Computed values

Formula  Space group  Case  Theory  DOS near EF (about ±0.2 eV) [states/eV per atom]  Total energy per atom referenced to zero strain [meV/atom]  Applied uniaxial stress (σ > 0 for tension) [GPa]
GeSiCSn  P3m1, trigonal  uniaxial strain ∥ [0001]: +2.4%  PBE+D3(BJ)  0.077  7.513  5.093